| crystal | space group | case | method | remark | result |
|---|---|---|---|---|---|
| monoclinic Cu2In | C2/c, #15 | +2.4% equibiaxial strain in (010) | HSE12s | - | calculated bandgap energy 0.00 eV |
| W2V2Si3Ge | Pm | - | PBEsol | - | ΔHf -0.19 eV per atom |
| tetragonal ZnCdS2 | I-42d, #122 | - | PBEsol | without LO-TO splitting | maximum zone-center phonon frequency (no LO-TO splitting) 318 cm-1 |
| OsOCl2 | Immm | - | r2SCAN+rVV10 | - | density of states within about 0.2 eV of the Fermi energy 0.216 states/eV per atom; average Fermi velocity 8.265 10⁵ m/s |
| monoclinic GeSi4C | Cm, #8 | - | LDA | doubtful: it includes the strain energy of another functional's geometry | ΔHf 0.20 eV per atom |
| Cd3Be2SeTe4 | I-4m2 | - | PET-OMat-S+D3(BJ) (machine-learned potential) | without LO-TO splitting | maximum zone-center phonon frequency (no LO-TO splitting) 466 cm-1 |
| cubic TiZn6Rh | Fm-3m, #225 | - | r2SCAN | - | intrinsic resistivity at 300 K 39.8 μΩ·cm |
| tetragonal PtNi2Al3 | P4/mmm, #123 | - | r2SCAN | - | c-axis resistivity–mean free path product 10.06 10⁻¹⁶ Ω m² |
| Na7NbO6 | R3 | - | LDA | doubtful: it includes the strain energy of another functional's geometry | ΔHf -1.95 eV per atom |
| rhombohedral LiScAlBiO6 | R3, #146 | +3% uniaxial strain parallel to [1-100] | PBEsol | doubtful | total (electronic + ionic) dielectric constant 16.2 |
| rhombohedral Cd5ZnSSe5 | R3, #146 | - | HSE06 | - | lowest zone-centre optic mode frequency (negative when imaginary) 39.73 cm-1 |
| In3N2P | P3m1 | +3% uniaxial strain along [11-20], other dimensions held | r2SCAN | - | density of states within about 0.4 eV of the Fermi energy 0.065 states/eV per atom; E_strained − E_unstrained 7.787 meV atom⁻¹; uniaxial tensile stress (negative in compression) 4.425 GPa |
| B2CS | I-42d | - | PET-OMat-S (machine-learned potential) | without LO-TO splitting | maximum zone-center phonon frequency (no LO-TO splitting) 1000 cm-1 |
| orthorhombic Nb5Mo | Cmmm, #65 | -3.6% uniaxial strain parallel to [010] | HSEsol | doubtful: differences from other cells or methods may come from unequal k-meshes, smearings or other settings | density of states within about 0.2 eV of the Fermi energy 0.963 states/eV per atom; E_strained − E_unstrained 5.730 meV atom⁻¹; uniaxial tensile stress (negative in compression) -1.853 GPa |
| rhombohedral TiNbMo3 | R3m, #160 | - | MACE-MPA-0 (machine-learned potential) | - | stiffness matrix element C44 111.1 GPa; VRH Poisson's ratio 0.345; isotropic aggregate VP 6.257 km/s; vt (polycrystal) 3.046 km/s; elastic Debye temperature θD 401.8 K |
| rhombohedral NaAg2AlF6 | R-3, #148 | - | r2SCAN | - | calculated bandgap energy 2.91 eV |